First-principles data

Ti3Ir (Fm-3m, cubic) by PET-OMAD-S (machine-learned potential) -> E_f -0.51 eV atom⁻¹
HfNb2Ga2(100) (P4/mbm, tetragonal), 14.0 Å film by hybrid DFT (HSE06) (remark: doubtful: it includes the strain energy of another functional's geometry) -> surface energy 2.69 J m-2
Nb3Mo3CN5 (P3m1, trigonal), P_C defect, 1 in 4 by hybrid DFT (HSE06) -> N(E) within ~0.4 eV of E_F 0.320 states/eV per atom
Sr2MgAu4Ge3 (P-4m2, tetragonal), Ni_Au defect (site 1 of 3), 1 in 16 by MACE-MPA-0 (machine-learned potential) -> substitution energy E_sub 0.06 eV
YIr2P2, slab cut parallel to the (100) plane, about 8 Å thick (on the ordered crystal's own axes) by HISS -> N(E) within ~0.2 eV of E_F 0.209 states/eV per atom
GdSI (Pmmn, orthorhombic), 2D sheet, 2 layers by rVV10+SOC -> E_vac − E_CBM 5.20 eV
TaV2Co5(100) (I4/mmm, tetragonal), 7.2 Å film by BEEF-vdW -> computed band-gap energy 0.00 eV
Mg3HgSe4 (Pmn2_1, orthorhombic) by DD-RSH-CAM -> computed widest gap in the density of states around E_F 3.113 eV, computed HOMO-LUMO energy gap ΔE_HL 3.113 eV
Mg2Zn5O7 (R-3m), Al substituting for Zn (site 2 of 3), 20% Al by SCAN0 -> computed widest gap in the density of states around E_F 0.462 eV, computed HOMO-LUMO energy gap ΔE_HL 0.000 eV
HfTa5N6 (P-3m1), P substituting for N (site 3 of 3), 1 in 24 by DFT (r2SCAN) -> N(E) within ~0.4 eV of E_F 0.292 states/eV per atom
K2LiScCl6 (I4/m, tetragonal), Tl_K defect, 1 in 10 by PET-OMat-S+D3(BJ) (machine-learned potential) -> substitution energy E_sub 2.01 eV
CaWO4 (calcium tungstate) (C2/c, monoclinic) by hybrid DFT (HSE06) -> computed widest gap in the density of states around E_F 5.641 eV, computed HOMO-LUMO energy gap ΔE_HL 5.641 eV